Calculated properties

Within ωB97M-V with measured sublimation enthalpies, the reaction Ir(CH2CHCH2)(CO)3(g) → Ir(s) + 3/2 C2H2(g) + 3 CO(g) + H2(g) (remark: this method missed its lab check) is found to have a reaction enthalpy at 298 K of 4.03 eV.

Within ωB97M-V with measured sublimation enthalpies, the reaction Rh(C2H4)2(acac)(g) + 3/14 CH3OH(g) → Rh(s) + 5/7 Hacac(g) + 17/7 C2H4(g) + 3/14 HCHO(g) + 4/7 CO(g) (Hacac: acetylacetone (enol), acac: acetylacetonate) (remark: this method missed its lab check) is found to have a reaction enthalpy at 298 K of 0.31 eV.

the reaction Sc(N(CH3)2)3(g) + SiH4(g) → ScSi(s) + CH3NCH2(g) + 2 HCN(g) + 7/2 H2(g) + 2 CH4(g) was studied in CCSD(T) with measured sublimation enthalpies and rev-vdW-DF2's formation energy of the solid, where its reaction enthalpy at 298 K equals 1.69 eV.

Within ωB97M-V with measured sublimation enthalpies, the reaction 3 WO2Cl2(g) + 4 CO(g) → W(s) + 2 WOCl3(g) + 4 CO2(g) (remark: this method missed its lab check) is found to have a reaction enthalpy at 298 K of -1.39 eV.